Simulation summary

rhombohedral Y₈CAs₃Se₄ in R3̄m by r2SCAN -> 400–700 nm absorption cross section per volume of a sphere in water in the small-particle limit 9.7 μm²/μm³, 700–1350 nm absorption cross section per volume of a sphere in water in the small-particle limit 19 μm²/μm³